MACE-MPA-0 (machine-learned potential) gives WHfTi2O8 (P2) an aggregate shear-wave velocity VS of 2.583 km s⁻¹ and a Debye temperature from elastic constants of 369.9 K.

PET-OMat-S (machine-learned potential) predicts that Nb6BiSb (Pm-3) has an aggregate shear-wave velocity VS of 2.132 km s⁻¹ and a Debye temperature from elastic constants of 267.1 K.

PBE predicts that Na2BaMgPNO8 (P3) has an aggregate shear-wave velocity VS of 3.234 km s⁻¹ and a Debye temperature from elastic constants of 465.1 K.

PET-OMat-S (machine-learned potential) predicts that RuCoNi2PtAl5 (Amm2) has an aggregate shear-wave velocity VS of 3.006 km s⁻¹ and a Debye temperature from elastic constants of 428.0 K.

PET-MAD-S 1.6 (machine-learned potential) predicts that Sc3CuRu2 (P-3m1) has an aggregate shear-wave velocity VS of 2.665 km s⁻¹ and a Debye temperature from elastic constants of 349.9 K.

MACE-MPA-0 (machine-learned potential) gives HfSn3Si2Ge2O16 (Pmm2) an aggregate shear-wave velocity VS of 4.192 km s⁻¹ and a Debye temperature from elastic constants of 631.2 K.

PET-OMat-S (machine-learned potential) predicts that Li4C2P3N (Amm2) has an aggregate shear-wave velocity VS of 2.266 km s⁻¹ and a Debye temperature from elastic constants of 276.8 K.

MACE-MPA-0 (machine-learned potential) predicts that Sr2HfZrO6 (C2/m) has an aggregate shear-wave velocity VS of 3.633 km s⁻¹ and a Debye temperature from elastic constants of 497.3 K.

revPBE+D3 predicts that AlB3P4 (P-43m) has an aggregate shear-wave velocity VS of 6.182 km s⁻¹ and a Debye temperature from elastic constants of 844.9 K.

GFN1-xTB (tight binding) gives SnSiGe2 (Cm) an aggregate shear-wave velocity VS of 2.137 km s⁻¹ and a Debye temperature from elastic constants of 239.8 K.

rigid-ion Morse (force field) predicts that Ti2GeO6 (C2) (remark: doubtful) has an aggregate shear-wave velocity VS of 2.655 km s⁻¹ and a Debye temperature from elastic constants of 339.0 K.

PET-OMat-S (machine-learned potential) gives Na3LiGe8N12 (Cm) an aggregate shear-wave velocity VS of 4.121 km s⁻¹ and a Debye temperature from elastic constants of 589.3 K.

PET-MAD-S 1.6 (machine-learned potential) gives Cs4Hg2Te3S (Pm) an aggregate shear-wave velocity VS of 0.925 km s⁻¹ and a Debye temperature from elastic constants of 86.35 K.

SevenNet-0 (machine-learned potential) gives HfTi2C3 (Immm) an aggregate shear-wave velocity VS of 4.248 km s⁻¹ and a Debye temperature from elastic constants of 630.8 K.

MACE-MPA-0 (machine-learned potential) gives Ag6Al5InO12 (P-31m) an aggregate shear-wave velocity VS of 3.223 km s⁻¹ and a Debye temperature from elastic constants of 467.9 K.

SevenNet-l3i5 (machine-learned potential) gives Ga2ScAlO6 (Cm) an aggregate shear-wave velocity VS of 3.906 km s⁻¹ and a Debye temperature from elastic constants of 581.9 K.

SevenNet-0 (machine-learned potential) predicts that CaMg3Te8 (R-3) has an aggregate shear-wave velocity VS of 1.136 km s⁻¹ and a Debye temperature from elastic constants of 121.6 K.

PBEsol gives Ba2WTeO8 (I-4) an aggregate shear-wave velocity VS of 2.024 km s⁻¹ and a Debye temperature from elastic constants of 265.0 K.

SevenNet-l3i5 (machine-learned potential) predicts that MgZnAl4Se8 (F-43m) has an aggregate shear-wave velocity VS of 2.466 km s⁻¹ and a Debye temperature from elastic constants of 292.3 K.

Stillinger-Weber (force field) gives Cd2HgZnS4 (Amm2) an aggregate shear-wave velocity VS of 2.456 km s⁻¹ and a Debye temperature from elastic constants of 284.3 K.

PET-OMat-S (machine-learned potential) predicts that Sr2Ca2SnGe (Pmn21) has an aggregate shear-wave velocity VS of 2.259 km s⁻¹ and a Debye temperature from elastic constants of 231.9 K.

MACE-MPA-0 (machine-learned potential) gives CoIrGa6 (Pmn21) an aggregate shear-wave velocity VS of 2.472 km s⁻¹ and a Debye temperature from elastic constants of 320.8 K.

WC predicts that HfZrN2 (P4/mmm) has an aggregate shear-wave velocity VS of 3.950 km s⁻¹ and a Debye temperature from elastic constants of 575.7 K.

SevenNet-0 (machine-learned potential) gives La2NbCrGe6 (P-3m1) an aggregate shear-wave velocity VS of 2.203 km s⁻¹ and a Debye temperature from elastic constants of 270.3 K.

rigid-ion Morse (force field) predicts that Ba4ZrSnTi2O12 (Pmm2) (remark: doubtful) has an aggregate shear-wave velocity VS of 3.866 km s⁻¹ and a Debye temperature from elastic constants of 535.2 K.

MACE-MPA-0+D3(BJ) (machine-learned potential) gives SnSi3O8 (Immm) an aggregate shear-wave velocity VS of 5.519 km s⁻¹ and a Debye temperature from elastic constants of 875.7 K.

PBEsol gives KRb2Au3Sb2 (R-3m) an aggregate shear-wave velocity VS of 1.033 km s⁻¹ and a Debye temperature from elastic constants of 109.2 K.

MACE-MPA-0 (machine-learned potential) gives Y3NiPd2Al3 (P-6) an aggregate shear-wave velocity VS of 2.408 km s⁻¹ and a Debye temperature from elastic constants of 296.7 K.

PET-OMat-S (machine-learned potential) gives MgCd2ZnTe3S (P1) an aggregate shear-wave velocity VS of 1.824 km s⁻¹ and a Debye temperature from elastic constants of 193.3 K.

GFN1-xTB (tight binding) gives In3AlGa2N6 (Cm) an aggregate shear-wave velocity VS of 2.582 km s⁻¹ and a Debye temperature from elastic constants of 350.2 K.

MACE-MPA-0 (machine-learned potential) predicts that MgZn5S2Se3Te (Pm) has an aggregate shear-wave velocity VS of 2.208 km s⁻¹ and a Debye temperature from elastic constants of 254.9 K.

GFN1-xTB (tight binding) predicts that AlInGaAs3 (P1) has an aggregate shear-wave velocity VS of 2.035 km s⁻¹ and a Debye temperature from elastic constants of 235.9 K.